At the DFT-LDA level, a neutral germanium vacancy defect (Vac_Ge) (site 3 of 6) in SnSiGe₂ (space group Pmm2) (relative to the pure elements, supercell of 32 atoms) (remark: doubtful: it includes the strain energy of another functional's geometry) shows a defect formation energy of 2.62 eV.
At the GGA-PBEsol level, a neutral Co-on-Al antisite in kappa-Co3AlC (space group Pm-3m) (35-atom cell) shows a density of states within about 0.4 eV of the Fermi level of 0.852 states/eV per atom, a spin polarisation near the Fermi level of -20.90 %, a net spin moment of the cell of 4.791 μB and a largest spin moment on one atom of 2.179 μB.
At the HSE12s level, the (100) surface of TaNb2Mo5 (space group I4/mmm) (6.7 Å film) shows a work function of 4.68 eV.
According to GW (G0W0 from r2SCAN), Al₅As₂Sb₃ (space group R3m) has a calculated widest gap near the Fermi level of 1.383 eV and a calculated gap between filled and empty levels of 1.383 eV.
According to HISS, TaRh₄ (space group I4/mmm) has a volume of 14.2 Å³/atom.
According to r²SCAN, the (010) surface of ScPd (space group Cmcm) (9.8 Å film) has a surface energy of 1.18 J/m2.
At the BEEF-vdW level, a sheet of Hf3SnSe6Te2 (space group Cm) (1 layer) (remark: doubtful) shows a work function of 5.60 eV.
According to HSE, a (001) slab of MgBi₂O₆ (space group P4₂/mnm) (thickness t = 9.8 Å) has an electron affinity of 6.02 eV.